First-principles data

[OFR2] LaPt4CuAlGa (space group P2/m, no. 10): DOS near EF (about ±0.4 eV) = 0.417 states/eV per atom
[DFT (PBEsol)] Ni3In (space group P63/mmc, no. 194), Au_In defect, 1 in 6: DOS near EF (about ±0.4 eV) = 1.247 states/eV per atom, spin polarization ratio near the Fermi energy = -25.65 %, net spin magnetisation per cell = 4.114 μ_B, maximum site-projected spin moment = 0.264 μ_B
[r2SCAN meta-GGA] Hf2Nb4CN5 (space group P3m1), neutral Hf vacancy (next to 3 C and 3 N), 48-atom cell: DOS near EF (about ±0.4 eV) = 0.289 states/eV per atom
[r²SCAN+D3(BJ)-ATM] Ca2Cu3Zn (space group Fmmm, no. 69): DOS near EF (about ±0.4 eV) = 0.433 states/eV per atom